DFT results

HSE06+D3(BJ) run on 3R-TaSe2 finished: mean density of states in a window of roughly ±0.4 eV centred on EF = 0.522 states/eV per atom
r²SCAN run on tetragonal BaLa2O2 [#139] finished: atomic volume = 34.7 Å³ per atom